Simulation summary

PBEsol + Boltzmann transport with a constant mean free path predicts that Ba3Sn5 in Cmcm (r2SCAN-relaxed structure, b < a < c) (remark: the same calculation in r2SCAN missed its lab check) has an ordinary low-field Hall coefficient RH for B ∥ a at 295 K (negative for electrons) of 4.18 ×10⁻¹⁰ m³/C, an ordinary Hall coefficient R0 at 295 K in a weak field parallel to b (negative for electron-like carriers) of 8.93 ×10⁻¹⁰ m³/C, an initial slope dρ_H/dB of the ordinary Hall resistivity at 295 K for B ∥ c (negative if electron-like) of -3.12 ×10⁻¹⁰ m³/C and a directionally averaged low-field Hall coefficient R0 at T = 295 K of 3.33 ×10⁻¹⁰ m³/C.

r2SCAN + Boltzmann transport with a constant relaxation time gives B2 RuGa in Pm-3m (r2SCAN structure) (remark: this method missed its lab check on Hall coefficients for a constant mean free path) an ordinary RH at 295 K (low-field limit, negative if electron-like) of 1.38 ×10⁻¹⁰ m³/C.

r2SCAN + Boltzmann transport with a constant mean free path predicts that BaRh3Pb6 in Cmcm (crystal structure from r2SCAN, cell edges c, a, b in order of increasing length) (remark: this method missed its lab check; the mean Hall coefficient's sign depends on the scattering that is assumed; the bands' parts of the mean Hall coefficient nearly cancel, so unequal scattering could change even its sign; so anisotropic that a polycrystal's value can lie far from the mean) has an ordinary low-field Hall coefficient RH for B ∥ a at 295 K (negative for electrons) of -0.953 ×10⁻¹⁰ m³/C, an ordinary Hall coefficient R0 at 295 K in a weak field parallel to b (negative for electron-like carriers) of 2.18 ×10⁻¹⁰ m³/C, an initial slope dρ_H/dB of the ordinary Hall resistivity at 295 K for B ∥ c (negative if electron-like) of -1.45 ×10⁻¹⁰ m³/C and a directionally averaged low-field Hall coefficient R0 at T = 295 K of -0.073 ×10⁻¹⁰ m³/C.

HSE06 + Boltzmann transport with a constant mean free path predicts that 1T'-TaTe2 (relaxed using the r2SCAN functional, b the shortest axis and a the longest) (remark: the same calculation in r2SCAN missed its lab check; without dispersion, so weakly bound layers or chains may lie too far apart; so anisotropic that a polycrystal's value can lie far from the mean) has a directionally averaged low-field Hall coefficient R0 at T = 295 K of -6.70 ×10⁻¹⁰ m³/C.

PBEsol + Boltzmann transport with a constant mean free path predicts that A15 Mo3Al in Pm-3n (structure optimized with r2SCAN) (remark: the same calculation in r2SCAN missed its lab check; the mean Hall coefficient's sign depends on the scattering that is assumed) has an ordinary RH at 295 K (low-field limit, negative if electron-like) of -1.49 ×10⁻¹⁰ m³/C.

HSE06 + Boltzmann transport with a constant relaxation time gives NbPdSi in Pnma (r2SCAN-relaxed structure, b < a < c) (remark: the same calculation in r2SCAN missed its lab check on Hall coefficients for a constant mean free path) an ordinary low-field Hall coefficient RH for B ∥ a at 295 K (negative for electrons) of -5.07 ×10⁻¹⁰ m³/C, an ordinary Hall coefficient R0 at 295 K in a weak field parallel to b (negative for electron-like carriers) of -7.10 ×10⁻¹⁰ m³/C, an initial slope dρ_H/dB of the ordinary Hall resistivity at 295 K for B ∥ c (negative if electron-like) of -2.59 ×10⁻¹⁰ m³/C and a directionally averaged low-field Hall coefficient R0 at T = 295 K of -4.92 ×10⁻¹⁰ m³/C.

PBEsol + Boltzmann transport with a constant mean free path predicts that Y4Rh9Si5 in R-3m (structure optimized with r2SCAN) (remark: the same calculation in r2SCAN missed its lab check; so anisotropic that a polycrystal's value can lie far from the mean) has an ordinary low-field Hall coefficient RH for B ∥ a at 295 K (negative for electrons) of 4.01 ×10⁻¹⁰ m³/C, an initial slope dρ_H/dB of the ordinary Hall resistivity at 295 K for B ∥ c (negative if electron-like) of 8.17 ×10⁻¹⁰ m³/C and a directionally averaged low-field Hall coefficient R0 at T = 295 K of 5.39 ×10⁻¹⁰ m³/C.

LAK + Boltzmann transport with a constant relaxation time predicts that HfMoGe in Pnma (r2SCAN-relaxed structure, b < a < c) (remark: the same calculation in r2SCAN missed its lab check on Hall coefficients for a constant mean free path; a component's sign depends on the scattering that is assumed) has an ordinary low-field Hall coefficient RH for B ∥ a at 295 K (negative for electrons) of -1.20 ×10⁻¹⁰ m³/C, an ordinary Hall coefficient R0 at 295 K in a weak field parallel to b (negative for electron-like carriers) of -9.35 ×10⁻¹⁰ m³/C, an initial slope dρ_H/dB of the ordinary Hall resistivity at 295 K for B ∥ c (negative if electron-like) of 2.34 ×10⁻¹⁰ m³/C and a directionally averaged low-field Hall coefficient R0 at T = 295 K of -2.74 ×10⁻¹⁰ m³/C.

PBEsol + Boltzmann transport with a constant relaxation time predicts that KNb4O6 in P4/mmm (structure optimized with r2SCAN) (remark: the same calculation in r2SCAN missed its lab check on Hall coefficients for a constant mean free path) has an ordinary low-field Hall coefficient RH for B ∥ a at 295 K (negative for electrons) of 1.19 ×10⁻¹⁰ m³/C, an initial slope dρ_H/dB of the ordinary Hall resistivity at 295 K for B ∥ c (negative if electron-like) of 1.20 ×10⁻¹⁰ m³/C and a directionally averaged low-field Hall coefficient R0 at T = 295 K of 1.19 ×10⁻¹⁰ m³/C.

HSE06 + Boltzmann transport with a constant relaxation time predicts that LaCuPb in P63/mmc (structure optimized with r2SCAN) (remark: the same calculation in r2SCAN missed its lab check on Hall coefficients for a constant mean free path; the mean Hall coefficient's sign depends on the scattering that is assumed; so anisotropic that a polycrystal's value can lie far from the mean) has an ordinary low-field Hall coefficient RH for B ∥ a at 295 K (negative for electrons) of 20.0 ×10⁻¹⁰ m³/C, an initial slope dρ_H/dB of the ordinary Hall resistivity at 295 K for B ∥ c (negative if electron-like) of 25.8 ×10⁻¹⁰ m³/C and a directionally averaged low-field Hall coefficient R0 at T = 295 K of 21.9 ×10⁻¹⁰ m³/C.

r2SCAN + spin-orbit coupling + Boltzmann transport with a constant mean free path gives NbTe4 in P4/mcc (r2SCAN structure) (remark: the same calculation in r2SCAN missed its lab check; without dispersion, so weakly bound layers or chains may lie too far apart; so anisotropic that a polycrystal's value can lie far from the mean) an ordinary low-field Hall coefficient RH for B ∥ a at 295 K (negative for electrons) of -7.37 ×10⁻¹⁰ m³/C, an initial slope dρ_H/dB of the ordinary Hall resistivity at 295 K for B ∥ c (negative if electron-like) of -37.2 ×10⁻¹⁰ m³/C and a directionally averaged low-field Hall coefficient R0 at T = 295 K of -17.3 ×10⁻¹⁰ m³/C.

PBEsol + Boltzmann transport with a constant relaxation time predicts that LuAu4 in I4/m (structure optimized with r2SCAN) (remark: the same calculation in r2SCAN missed its lab check on Hall coefficients for a constant mean free path) has an ordinary low-field Hall coefficient RH for B ∥ a at 295 K (negative for electrons) of 1.60 ×10⁻¹⁰ m³/C, an initial slope dρ_H/dB of the ordinary Hall resistivity at 295 K for B ∥ c (negative if electron-like) of -0.984 ×10⁻¹⁰ m³/C and a directionally averaged low-field Hall coefficient R0 at T = 295 K of 0.742 ×10⁻¹⁰ m³/C.